First-principles data

With r²SCAN+D3(BJ), we obtain for Cu5Si (P-62m) a calculated band gap of 0.00 eV.